Computed values

At the r2SCAN+rVV10 level, K2VAs2 (Ibam, #72) (absolute temperature 300 K) shows a κph of 2.2 W/mK, a lattice contribution to thermal conductivity in the isotopically pure limit of 2.2 W/mK, a lattice thermal conductivity at a grain size of 100 nm of 1.7 W/mK, a lattice component of thermal diffusivity of 1.6 mm²/s, a CV/V of 1.34 MJ/(m³ K) and a Cv-weighted anharmonic phonon linewidth as % of frequency of 2.1. At the r2SCAN+rVV10 level, CdZnTeSe (R3m) (at 300 K) shows a κph ∥ a of 7.0 W/mK, a κL along b of 7.0 W/mK and a lattice thermal conductivity along [001] of 6.2 W/mK. According to r²SCAN, LiYSiO4 (P2_1/c, #14) (absolute temperature 600 K) has a κph of 3.5 W/mK, a lattice contribution to thermal conductivity in the isotopically pure limit of 3.5 W/mK, a lattice thermal conductivity at a grain size of 100 nm of 2.9 W/mK, a lattice component of thermal diffusivity of 1.1 mm²/s, a CV/V of 3.12 MJ/(m³ K) and a Cv-weighted anharmonic phonon linewidth as % of frequency of 4.2. At the r²SCAN level, phenakite-type FLiBe (absolute temperature 300 K) shows a κph ∥ a of 3.2 W/mK, a κL along b of 3.2 W/mK and a lattice thermal conductivity along [001] of 4.3 W/mK. At the r²SCAN level, Mg2VSbO6 (R3, #146) (absolute temperature 600 K) shows a κph ∥ a of 5.5 W/mK, a κL along b of 5.5 W/mK and a lattice thermal conductivity along [001] of 5.9 W/mK. At the r2SCAN+rVV10 level, CsSmMnSe3 (Cmcm, #63) (absolute temperature 600 K) shows a κph of 0.69 W/mK, a lattice contribution to thermal conductivity in the isotopically pure limit of 0.69 W/mK, a lattice thermal conductivity at a grain size of 100 nm of 0.60 W/mK, a lattice component of thermal diffusivity of 0.52 mm²/s, a CV/V of 1.32 MJ/(m³ K) and a Cv-weighted anharmonic phonon linewidth as % of frequency of 4.5. At the r2SCAN+rVV10 level, Cs3Na2SnP3 (Cmce) (at 300 K) shows a κph ∥ a of 0.97 W/mK, a κL along b of 1.1 W/mK and a lattice thermal conductivity along [001] of 0.66 W/mK. According to r²SCAN, Hf(P2S6)2 (I4_1/a, #88) (absolute temperature 300 K) has a κph ∥ a of 0.51 W/mK, a κL along b of 0.51 W/mK and a lattice thermal conductivity along [001] of 0.87 W/mK. According to r²SCAN, MnScAlS4 (Imma, #74) (absolute temperature 600 K) has a κph of 3.0 W/mK, a lattice contribution to thermal conductivity in the isotopically pure limit of 3.0 W/mK, a lattice thermal conductivity at a grain size of 100 nm of 2.0 W/mK, a lattice component of thermal diffusivity of 1.5 mm²/s, a CV/V of 2.02 MJ/(m³ K) and a Cv-weighted anharmonic phonon linewidth as % of frequency of 4.8. At the r2SCAN+U level, Ta2VO6 (C2/m) (at 600 K) shows a κph of 2.8 W/mK, a lattice contribution to thermal conductivity in the isotopically pure limit of 2.8 W/mK, a lattice thermal conductivity at a grain size of 100 nm of 2.3 W/mK, a lattice component of thermal diffusivity of 0.93 mm²/s, a CV/V of 3.03 MJ/(m³ K) and a Cv-weighted anharmonic phonon linewidth as % of frequency of 6.9. At the r²SCAN level, Ta2Si (ditantalum silicide) (I4/mcm, #140) (absolute temperature 600 K) (remark: metallic, and in good metals electrons carry most of the heat; by r2SCAN, their part is 21 W/(m K) at 300 K; the lattice part leaves out scattering by electrons, so may be too high) shows a κph of 20 W/mK, a lattice contribution to thermal conductivity in the isotopically pure limit of 20 W/mK, a lattice thermal conductivity at a grain size of 100 nm of 12 W/mK, a lattice component of thermal diffusivity of 7.9 mm²/s, a CV/V of 2.51 MJ/(m³ K) and a Cv-weighted anharmonic phonon linewidth as % of frequency of 0.46. According to r²SCAN, ZrAuIn (F-43m) (at 600 K) has a κph of 6.0 W/mK, a lattice contribution to thermal conductivity in the isotopically pure limit of 6.1 W/mK, a lattice thermal conductivity at a grain size of 100 nm of 3.8 W/mK, a lattice component of thermal diffusivity of 3.3 mm²/s, a CV/V of 1.82 MJ/(m³ K) and a Cv-weighted anharmonic phonon linewidth as % of frequency of 1.2. At the r2SCAN+rVV10 level, YPSe2S2 (P-1, #2) (absolute temperature 600 K) shows a κph of 1.1 W/mK, a lattice contribution to thermal conductivity in the isotopically pure limit of 1.1 W/mK, a lattice thermal conductivity at a grain size of 100 nm of 0.90 W/mK, a lattice component of thermal diffusivity of 0.67 mm²/s, a CV/V of 1.61 MJ/(m³ K) and a Cv-weighted anharmonic phonon linewidth as % of frequency of 3.4. According to r²SCAN, AgGeF6 (P-1) (at 300 K) has a κph of 3.2 W/mK, a lattice contribution to thermal conductivity in the isotopically pure limit of 3.2 W/mK, a lattice thermal conductivity at a grain size of 100 nm of 2.6 W/mK, a lattice component of thermal diffusivity of 1.2 mm²/s, a CV/V of 2.62 MJ/(m³ K) and a Cv-weighted anharmonic phonon linewidth as % of frequency of 3.7. At the r²SCAN level, Ca3CuRhO6 (C2/c, #15) (absolute temperature 600 K) shows a κph of 2.2 W/mK, a lattice contribution to thermal conductivity in the isotopically pure limit of 2.2 W/mK, a lattice thermal conductivity at a grain size of 100 nm of 2.0 W/mK, a lattice component of thermal diffusivity of 0.67 mm²/s, a CV/V of 3.24 MJ/(m³ K) and a Cv-weighted anharmonic phonon linewidth as % of frequency of 5.0. According to r2SCAN+U+rVV10, MnCr2O8 (P-3) (at 300 K) has a κph of 5.5 W/mK, a lattice contribution to thermal conductivity in the isotopically pure limit of 5.5 W/mK, a lattice thermal conductivity at a grain size of 100 nm of 3.8 W/mK, a lattice component of thermal diffusivity of 2.4 mm²/s, a CV/V of 2.25 MJ/(m³ K) and a Cv-weighted anharmonic phonon linewidth as % of frequency of 2.0.